Compound & Symmetry & Functional & Result \\
\hline
Mg$_{7}$In & No. 139 & r2SCAN & elastic constant C$_{11}$ 66.2 GPa; elastic constant C$_{12}$ 31.5 GPa; elastic constant C$_{13}$ 27.8 GPa; elastic constant C$_{33}$ 68.8 GPa; elastic constant C$_{44}$ 27.0 GPa; elastic constant C$_{66}$ 27.3 GPa \\
CrVSe$_{3}$ & No. 11 & r2SCAN & elastic constant C$_{46}$ 11.9 GPa \\
Mg$_{7}$Pd$_{2}$Ga$_{2}$ & No. 12 & r2SCAN & elastic constant C$_{11}$ 114 GPa; elastic constant C$_{12}$ 49.8 GPa; elastic constant C$_{13}$ 32.5 GPa; elastic constant C$_{22}$ 104 GPa; elastic constant C$_{23}$ 45.5 GPa; elastic constant C$_{33}$ 124 GPa \\
K$_{3}$AlTe$_{3}$ & No. 14 & r²SCAN+rVV10 & elastic constant C$_{11}$ 28.5 GPa; elastic constant C$_{12}$ 6.9 GPa; elastic constant C$_{13}$ 15.8 GPa; elastic constant C$_{22}$ 20.1 GPa; elastic constant C$_{23}$ 10.6 GPa; elastic constant C$_{33}$ 31.5 GPa \\
(NH$_{4}$)$_{2}$Zn$_{2}$P$_{6}$O$_{18}$·8H$_{2}$O & No. 2 & r²SCAN+rVV10 & elastic constant C$_{24}$ 6.2 GPa; elastic constant C$_{25}$ 0.7 GPa; elastic constant C$_{26}$ -4.6 GPa; elastic constant C$_{34}$ -0.8 GPa; elastic constant C$_{35}$ -0.4 GPa; elastic constant C$_{36}$ 3.1 GPa \\
V$_{3}$W$_{3}$Al$_{2}$ & No. 25 & r2SCAN & elastic constant C$_{11}$ 399 GPa; elastic constant C$_{12}$ 127 GPa; elastic constant C$_{13}$ 129 GPa; elastic constant C$_{22}$ 409 GPa; elastic constant C$_{23}$ 125 GPa; elastic constant C$_{33}$ 396 GPa \\
Zn$_{2}$TiO$_{4}$ & No. 12 & r2SCAN & elastic constant C$_{11}$ 132 GPa; elastic constant C$_{12}$ 42.0 GPa; elastic constant C$_{13}$ 92.2 GPa; elastic constant C$_{22}$ 289 GPa; elastic constant C$_{23}$ 100 GPa; elastic constant C$_{33}$ 209 GPa \\
C$_{7}$H$_{4}$N$_{2}$O$_{2}$Se & No. 4 & r²SCAN+rVV10 & elastic constant C$_{44}$ 8.5 GPa; elastic constant C$_{55}$ 5.7 GPa; elastic constant C$_{66}$ 9.9 GPa; elastic constant C$_{15}$ 0.5 GPa; elastic constant C$_{25}$ 0.3 GPa; elastic constant C$_{35}$ 6.9 GPa \\
Y$_{2}$MgIn$_{3}$ & No. 69 & r2SCAN & elastic constant C$_{44}$ 42.4 GPa; elastic constant C$_{55}$ 48.5 GPa; elastic constant C$_{66}$ 44.8 GPa \\
La$_{5}$Al$_{4}$ & No. 12 & r2SCAN & elastic constant C$_{46}$ 0.2 GPa \\
Sr$_{2}$CuAsN & No. 11 & r2SCAN & elastic constant C$_{44}$ 40.7 GPa; elastic constant C$_{55}$ 28.9 GPa; elastic constant C$_{66}$ 31.5 GPa; elastic constant C$_{15}$ 4.1 GPa; elastic constant C$_{25}$ 2.0 GPa; elastic constant C$_{35}$ -1.2 GPa \\
pyrochlore Tm$_{2}$Ru$_{2}$O$_{7}$ & - & r2SCAN & elastic constant C$_{11}$ 362 GPa; elastic constant C$_{12}$ 145 GPa; elastic constant C$_{44}$ 96.8 GPa \\